First-principles data

LDA predicts that monoclinic PtPdSi2 in P21/m (+3.6% biaxial strain parallel to (010)) has a density of states within about 0.2 eV of the Fermi level of 0.281 states/eV per atom.

WC predicts that tetragonal ZrMnPt2 in P4/mmm has a net magnetic moment of 0.71 μB/atom.